First-principles data

bare C54-TiSi2(001) versus methylated amorphous SiO2 (a model of SiOCH), with 2.8 Si-CH3 and 1.4 OH per nm², initial uptake of tricarbonyl(2,3-dimethylbutadiene)ruthenium with no inhibitor, precursor at 10 Pa by transition-state theory on rev-vdW-DF2//r2SCAN+rVV10 (no better than guessing on published processes) (remark: this method missed its lab check on sticking probabilities; first steps on ideal surfaces, not a film's selectivity; one patch of a glass that a learned potential made; the slab has a lower form; the slab may have a lower form; this approach missed its lab check on selectivity; uptake on SiOCH may be too low; uptake on TiSi2(001) may be too high) -> log10 of the uptake rate on TiSi2(001) over that on SiOCH (150 °C) 14.3